Calculated properties

r²SCAN predicts that the (11-20) surface of Ga2NAs (R3m) (3.6 Å film) has an ionization potential of 5.67 eV.
r²SCAN+D3(BJ) predicts that a nanosheet of beta-GaS (P63/mmc) (2 layers) has an ionization potential of 6.26 eV. As measured, GaS (P63/mmc) has an ionisation energy of 6.5 eV.